Within PET-MAD-S 1.6 (machine-learned potential), HfMn2 (space group P6_3/mmc, no. 194) (-1% biaxial strain in the (11-20) plane) is found to have a strain energy of 1.573 meV/atom and a half-trace of the in-plane stress tensor (compression negative) of -1.728 GPa. Within PBEsol, In2Ga3AlP6 (space group Cm) (+3% uniaxial strain along [010], other dimensions held) is found to have a strain energy of 7.969 meV/atom and a stress along the uniaxial loading direction (positive for tension) of 3.835 GPa. Ge3Si5 (space group Pmm2) (+3% biaxial strain in the (001) plane) was studied in GFN1-xTB (tight binding), where its strain energy equals 14.22 meV/atom and its half-trace of the in-plane stress tensor (compression negative) equals 3.202 GPa. β-Ga2O3 (space group C2/m, no. 12) (+3% biaxial strain in the (100) plane, other dimensions held) was studied in PET-OMat-S (machine-learned potential), where its strain energy equals 20.46 meV/atom and its half-trace of the in-plane stress tensor (compression negative) equals 9.239 GPa. InGa2P2As (space group Imm2, no. 44) (-2.4% uniaxial strain along [100]) was studied in PBE, where its strain energy equals 4.683 meV/atom and its stress along the uniaxial loading direction (positive for tension) equals -2.671 GPa. LiBS2 (space group P3m1) (+2% uniaxial strain along [0001], other dimensions held) was studied in SevenNet-l3i5 (machine-learned potential), where its strain energy equals 2.566 meV/atom and its stress along the uniaxial loading direction (positive for tension) equals 2.688 GPa. Chevrel-phase LiMo6Se8 (space group R-3, no. 148) (-4.5% biaxial strain in the (0001) plane) was studied in PET-MAD-S 1.6 (machine-learned potential), where its strain energy equals 15.44 meV/atom and its half-trace of the in-plane stress tensor (compression negative) equals -2.752 GPa. rutile SnO2 (+2% uniaxial strain along [001], other dimensions held) was studied in LDA, where its strain energy equals 5.846 meV/atom and its stress along the uniaxial loading direction (positive for tension) equals 7.526 GPa. LuFe6Ge3Si3 (space group P-6m2) (+2.4% uniaxial strain along [0001], other dimensions held) was studied in SevenNet-l3i5 (machine-learned potential), where its strain energy equals 8.334 meV/atom and its stress along the uniaxial loading direction (positive for tension) equals 8.171 GPa. GeBiSb3Te7 (space group P3m1, no. 156) (+1.5% biaxial strain in the (0001) plane) was studied in rev-vdW-DF2, where its strain energy equals 2.977 meV/atom and its half-trace of the in-plane stress tensor (compression negative) equals 0.986 GPa. selenospinel CuRh2Se4 (+1% biaxial strain in the (110) plane) was studied in PBEsol, where its strain energy equals 1.110 meV/atom and its half-trace of the in-plane stress tensor (compression negative) equals 0.979 GPa. Within PET-MAD-S 1.6 (machine-learned potential), ordered Cd0.5Zn0.5Se0.5Te0.5 (space group R3m, no. 160) (+1.5% uniaxial strain along [1-100]) is found to have a strain energy of 0.979 meV/atom and a stress along the uniaxial loading direction (positive for tension) of 0.760 GPa. Within PBE+D3(BJ), SnPtS2Se2 (space group P3m1, no. 156) (+1.2% uniaxial strain along [1-100]) is found to have a strain energy of 1.142 meV/atom and a stress along the uniaxial loading direction (positive for tension) of 1.409 GPa. Within rigid-ion Morse (force field), Ti3SiO8 (space group Cmmm) (+2.4% shear strain between [010] and [100]) is found to have a strain energy of 1.957 meV/atom and a shearing stress of 2.634 GPa. Within GFN1-xTB (tight binding), ordered Si0.125Ge0.875 (space group Amm2, no. 38) (+2% uniaxial strain along [010], other dimensions held) is found to have a strain energy of 3.156 meV/atom and a stress along the uniaxial loading direction (positive for tension) of 2.074 GPa. Within SevenNet-0 (machine-learned potential), wurtzite AlAs (+3% biaxial strain in the (0001) plane) is found to have a strain energy of 17.19 meV/atom and a half-trace of the in-plane stress tensor (compression negative) of 3.679 GPa. Within PET-MAD-S 1.6 (machine-learned potential), ordered Al0.75Ga0.25P (space group Cm, no. 8) (+2.4% uniaxial strain along [010]) is found to have a strain energy of 4.527 meV/atom and a stress along the uniaxial loading direction (positive for tension) of 2.958 GPa. Within SevenNet-0 (machine-learned potential), Cd5S4Te (space group R3m) (+1.5% uniaxial strain along [0001]) is found to have a strain energy of 1.032 meV/atom and a stress along the uniaxial loading direction (positive for tension) of 0.788 GPa. Bi4AsTe4I (space group C2/m) (+1% biaxial strain in the (100) plane) was studied in PBE+D3(BJ), where its strain energy equals 1.178 meV/atom and its half-trace of the in-plane stress tensor (compression negative) equals 0.575 GPa. Within MACE-MPA-0 (machine-learned potential), La4YLuO9 (space group Cm, no. 8) (+1% biaxial strain in the (100) plane) is found to have a strain energy of 0.424 meV/atom and a half-trace of the in-plane stress tensor (compression negative) of 0.440 GPa. ordered Hf0.8Zr0.2C (space group R-3m, no. 166) (-2.25% biaxial strain in the (0001) plane, other dimensions held) was studied in PET-OMAD-S (machine-learned potential), where its strain energy equals 21.70 meV/atom and its half-trace of the in-plane stress tensor (compression negative) equals -13.34 GPa. TiW4 (space group Fmmm, no. 69) (+0.8% biaxial strain in the (001) plane) was studied in PET-OMat-S (machine-learned potential), where its strain energy equals 2.589 meV/atom and its half-trace of the in-plane stress tensor (compression negative) equals 3.130 GPa. Within CHGNet 0.3.0 (machine-learned potential), TiSi2O6 (space group C222, no. 21) (-2% biaxial strain in the (001) plane) is found to have a strain energy of 3.592 meV/atom and a half-trace of the in-plane stress tensor (compression negative) of -1.758 GPa. Ti2Sn3S10 (space group C2/m, no. 12) (+1.5% uniaxial strain along [010]) was studied in rev-vdW-DF2, where its strain energy equals 1.786 meV/atom and its stress along the uniaxial loading direction (positive for tension) equals 1.725 GPa.